Simulation summary

With HSE06, we obtain for Ba2GaNbO6 [I4/mmm, No. 139] (cell parameters taken from Sr2GaNbO6) a theoretical smallest direct gap of 5.094 eV.
With DSH, we obtain for GaAlB2N4 [Pm, No. 6] (under biaxial strain of +1.5% in the (010) plane) a theoretical smallest direct gap of 5.708 eV.